Computed values

When interstitial O in amorphous In-Ga-Zn oxide (In:Ga:Zn = 1:4:1) (at a site where it rests at charge 0 as a peroxide ion, with O bonded to Ga at 1.90 Å, Zn at 2.00 Å, and O bonded to Ga at 2.00 Å, Ga at 2.18 Å, Fermi level at the conduction band minimum, against ½O2) is calculated with DFT-HSE06 (remark: a learned potential made the glass; not checked against measurements, and a related check on crystals missed; a single hole may be bound too weakly; one site in one model), the defect formation energy E^f[X^q] for q = -1 is -0.44 eV. When the reaction Ru(EtCp)(dmpd)* → Ru(CH3C(CH)CHC(CH2)CH3)(EtCp)* + H* on Ru(0001) precovered with 3.8 NH per nm² (1.59 nm² cell, dmpd: 2,4-dimethylpentadienyl) is calculated with harmonic transition-state theory on optB88-vdW//rev-vdW-DF2 (remark: the same calculation in rev-vdW-DF2 missed its lab check on clean surfaces' barriers; any barrier to entering the layer is left out; may be too fast, as any rise to the separated fragments isn't counted), the log10 of the reactive sticking probability at 300 °C, assuming no blocking by the layer is -2.5. When gaseous RhF(NH2) (name: amidofluororhodium) is calculated with ωB97M-V without VV10//ωB97X-D3(BJ) (remark: a ground state's spin is unsure), the permanent dipole moment is 3.73 D. When aqueous [In(C7H5O2)(H2O)5]²⁺ (octahedral, singlet, ligand bound by 1 carboxyl O; ligand, in any protonation state: benzoate) is calculated with B3LYP-D4/C-PCM with no outer waters, the In–O(carboxyl) distance is 2.117 Å, the distance from In to the nearest coordinated water oxygen is 2.194 Å and the longest In–water bond distance is 2.221 Å.